Computed values

compound; system; functional; remark; cell length a [angstrom]; lattice parameter c [angstrom]
wurtzite GaN doped with Be on 6.25% of cation sites and charge-compensated by vacancies on 2.08% of the N sites; relaxed lattice parameters and positions (zero stress), one Ga₄₅Be₃N₄₇ SQS, no configurational averaging; GGA-PBEsol; not checked against measurements; 3.167; 5.172